First-principles data

bare, unpassivated (-111) surface of the monoclinic polymorph of HfO2, surface Hf atom (bonded to 6 O, and to O of the adsorbate; 1.1 Å below the adsorbate-free surface's top heavy atom; one of 3 alike) beside the adsorbed product of the step Ti(OiPr)4 → Ti(OiPr)3* + OiPr*, surface coverage 0.76 nm⁻² by r2SCAN on r2SCAN+rVV10 geometries (remark: the product may have lower forms) → net Bader charge of the hafnium atom in the ground state 2.65 e, Bader charge on core-ionised Hf, counting the hole's positive charge 2.79 e, full span of initial-state Hf 4f7/2 XPS shifts within the set of like atoms (highest − lowest) 0.34 eV